DFT results

- Mn3Ir in P63/mmc: GGA-PBE density of states N(E) averaged over approximately EF ± 0.2 eV 1.109 states/eV per atom